Calculated properties

bare a-HfO₂, reaction Ru(dmbd)(CO)3 → RuC9H10O3* (in which its C bonds to the surface's O; Ru(dmbd)(CO)3 = tricarbonyl(2,3-dimethylbutadiene)ruthenium), supercell area of 1.19 nm² by r²SCAN+rVV10 (remark: this method missed its lab check on barriers; one patch of a glass that a learned potential made) => transition-state energy relative to the adsorbed state 0.53 eV, apparent activation energy relative to the separated reactants -0.83 eV
hydroxylated h-La₂O₃(0001) with 10.0 OH nm⁻², reaction Ru(dmbd)(CO)3 → Ru(dmbd)(CO)2* + CO (Ru(dmbd)(CO)3 = tricarbonyl(2,3-dimethylbutadiene)ruthenium), supercell area of 1.20 nm² by ωB97M-V//r²SCAN+rVV10 (remark: r2SCAN+rVV10 missed its lab check on barriers; a lower path may exist; the slab has a lower form; the surface has many forms, and lower ones may exist) => transition-state energy relative to the adsorbed state 1.58 eV, apparent activation energy relative to the separated reactants 0.71 eV
bare TiN(100) surface, reaction [C8H17O3P]H* + Ru(EtCp)2 → [C8H17O3P]Ru(EtCp)* + EtCpH (Ru(EtCp)2 = bis(ethylcyclopentadienyl)ruthenium) at a full inhibitor layer of octylphosphonic acid (bound by OctPO3H2 → PC8H18O3* + ½ H2; 5.0 per nm²), supercell area of 1.78 nm² by rev-vdW-DF2//r²SCAN+rVV10 (remark: not checked against measurements; from a constrained structure, not a true saddle; its electronic state is in doubt) => transition-state energy relative to the adsorbed state 8.48 eV
wurtzite CoO(0001) with 5.7 bridging OH per nm² (a model of cobalt's native oxide), reaction RuCpEt(CO)2 → C9H9O2Ru* + H* (by C-H scission; RuCpEt(CO)2 = dicarbonyl(cyclopentadienyl)(ethyl)ruthenium), 1.40 nm² cell by HSE06-D3(BJ)//r²SCAN+rVV10 (remark: r2SCAN+rVV10 missed its lab check on barriers; a lower path may exist) => transition-state energy relative to the adsorbed state 1.24 eV, apparent activation energy relative to the separated reactants 0.42 eV
Cu2O(100) with 5.6 bridging OH per nm² (a model of copper's native oxide), carrying the product of O-H* + CoCp2 → O-Co(C5H5)* + CpH, reaction Co(C5H5)* + H2 → CoH(C5H5)* + H* (with that H on an atom that held the fragment), supercell area of 1.43 nm² by r²SCAN+rVV10 (remark: not checked against measurements; a bond of the adsorbed molecule is much longer than in the gas; a spin crossing wasn't calculated; the precursor's own reaction is doubtful) => transition-state energy relative to the adsorbed state 0.76 eV
methylated amorphous SiO2 (a model of SiOCH), with 2.8 Si-CH3 and 1.4 OH per nm², carrying the product of O-H* + WCl5 → O-WCl4* + HCl, reaction WCl4* + H2 → WHCl3* + HCl, 1.45 nm² cell by r²SCAN+rVV10 (remark: not checked against measurements; one patch of a glass that a learned potential made; the reference surface relaxed to a lower form; the slab may have a lower form) => transition-state energy relative to the adsorbed state 0.94 eV, apparent activation energy relative to the separated reactants 0.92 eV, reaction energy with the products still adsorbed, referenced to the separated reactants 0.65 eV, energy of the separated products relative to the separated reactants 1.02 eV, by-product desorption energy 0.36 eV
bare Ru(0001), reaction Ir(acac)3 → C15H20IrO6* + H* (by C-H scission; Ir(acac)3 = tris(acetylacetonato)iridium), 1.57 nm² cell by rev-vdW-DF2//r²SCAN+rVV10 (remark: r2SCAN+rVV10 missed its lab check on barriers; crowded by its periodic images; the adsorbed molecule has a nearly broken bond) => transition-state energy relative to the adsorbed state 1.04 eV
amorphous Al₂O₃ surface with 7.2 OH per nm², after dissociative adsorption Ru(chd)(CO)₃ → Ru(chd)(CO)₂* + CO, reaction Ru(chd)(CO)2* + H2 → RuH(CO)2(chd·H)* (and then RuC8H10O2 leaves to the gas), supercell area of 1.11 nm² by rev-vdW-DF2//r²SCAN+rVV10 (remark: not checked against measurements; one patch of a glass that a learned potential made; the saddle covers only part of the step; the saddle may be that of another motion; the slab has a lower form) => transition-state energy relative to the adsorbed state 0.75 eV, apparent activation energy relative to the separated reactants 0.65 eV
Si(100)-(2×1), with one H on each dimer atom, carrying the product of Mo(cht)(CO)3 → Mo(cht)(CO)2* + CO, reaction Mo(cht)(CO)2* + H2 → Mo(cht)(CO)(H2)* + CO, supercell area of 1.18 nm² by optB88-vdW//r²SCAN+rVV10 (remark: not checked against measurements; the saddle may be that of another motion) => transition-state energy relative to the adsorbed state 1.87 eV, apparent activation energy relative to the separated reactants 1.79 eV
OH-terminated a-MoO₃ (4.1 OH/nm²) as a model for molybdenum native oxide, reaction Hf(MeCp)2Me2 → Hf(MeCp)2Me* + Me* (Hf(MeCp)2Me2 = dimethylbis(methylcyclopentadienyl)hafnium), supercell area of 1.46 nm² by optB88-vdW//r²SCAN+rVV10 (remark: r2SCAN+rVV10 missed its lab check on barriers; from a constrained structure, not a true saddle; one patch of a glass that a learned potential made) => transition-state energy relative to the adsorbed state 0.85 eV, apparent activation energy relative to the separated reactants -0.30 eV
W (110), bare, reaction C3H7O* → C3H6 + OH* at a full inhibitor layer of isopropanol (bound by iPrOH → C3H7O* + ½ H2; 4.0 per nm²), supercell area of 1.48 nm² by RPBE//r²SCAN+rVV10 (remark: r2SCAN+rVV10 missed its lab check on layers' densities and losses) => energy barrier 0.81 eV, highest barrier measured from an on-path minimum 1.24 eV, reaction energy to the adsorbed products 0.05 eV, ΔE_rxn to the separated products -0.26 eV, by-product desorption energy -0.32 eV
amorphous WO₃, OH coverage 4.1 nm⁻² (native WOx model), reaction C5H13O2Si* + H* → C3H8 + C2H6O2Si* at a full inhibitor layer of trimethoxy(propyl)silane (bound by Si(nPr)(OMe)3 + H* → SiC5H13O2* + CH4O; 2.0 per nm²), supercell area of 1.46 nm² by rev-vdW-DF2//r²SCAN+rVV10 (remark: r2SCAN+rVV10 missed its lab check on layers' densities and losses; a higher saddle may lie on the way; a lower path may exist; one patch of a glass that a learned potential made) => energy barrier 2.06 eV
Cu (111), bare, reaction Al(iBu)3 → Al(iBu)2* + iBu* (Al(iBu)3 = triisobutylaluminium), supercell area of 1.48 nm² by optB88-vdW//r²SCAN+rVV10 (remark: r2SCAN+rVV10 missed its lab check on barriers) => transition-state energy relative to the adsorbed state 0.24 eV, apparent activation energy relative to the separated reactants -1.32 eV
Co (0001), bare, reaction [C6H17N2Si]* + Ru(EtCp)2 → EtCp* + [C6H17N2Si]Ru(EtCp)* (Ru(EtCp)2 = bis(ethylcyclopentadienyl)ruthenium) at a full inhibitor layer of bis(dimethylamino)dimethylsilane (bound by SiMe2(NMe2)2 → SiC6H17N2* + ½ H2; 0.7 per nm²), supercell area of 1.47 nm² by rev-vdW-DF2//r²SCAN+rVV10 (remark: not checked against measurements; from a constrained structure, not a true saddle) => transition-state energy relative to the adsorbed state 2.32 eV
amorphous TiO₂ with adsorbed O-MoH(C₅H₅)₂* (OH density 4.1 per nm²) from the reaction of molybdenocene dihydride with O-H* that releases H₂, reaction MoH(C5H5)2* + H2 → MoH2(C5H5)* + CpH, supercell area of 1.46 nm² by r²SCAN+rVV10 (remark: not checked against measurements; a lower path may exist; one patch of a glass that a learned potential made; the adsorbed and transition states count from slightly different forms of the surface; the reference surface relaxed to a lower form; the surface rearranged as it relaxed) => transition-state energy relative to the adsorbed state 1.65 eV
β-Si₃N₄(0001) surface terminated with 6.0 Si-H and 6.0 NH groups per nm², reaction Si-H* + HfCp(NMe2)3 → Si-NMe2* + HfH(C5H5)(NMe2)2 (HfCp(NMe2)3 = (cyclopentadienyl)tris(dimethylamido)hafnium), supercell area of 1.50 nm² by ωB97M-V//r²SCAN+rVV10 (remark: r2SCAN+rVV10 missed its lab check on barriers) => transition-state energy relative to the adsorbed state 1.58 eV, apparent activation energy relative to the separated reactants 0.67 eV